Computed values

When a 2D sheet of TiSn2S3Se3 is calculated with rev-vdW-DF2 (remark: doubtful: the cell and its end members may not have kept one structure), the alloy formation energy referenced to the corresponding TiSSe and SnSSe sheets is 62.17 meV atom⁻¹.